First-principles data

L12 PdCu3
functional: PBEsol
lowest zone-centre optic mode frequency (negative when imaginary): 154.1 cm^-1

SrCdAsI in R-3m, -1% biaxial strain in the (0001) plane
functional: PET-OMat-S+D3(BJ) (machine-learned potential)
lowest zone-centre optic mode frequency (negative when imaginary): 27.09 cm^-1